## GeSi$_{5}$ (space group P-1, No. 2)
HSE06@PBE results
calculated largest E$_{g}$ near the Fermi energy: 1.178 eV
calculated HOMO-LUMO gap: 1.178 eV

## Sn$_{2}$Mg$_{2}$As$_{3}$(11-20) surface (space group R3m, No. 160), 6.1 Å film
GGA-PBEsol results
density of states within about 0.2 eV of the Fermi energy: 0.259 states/eV per atom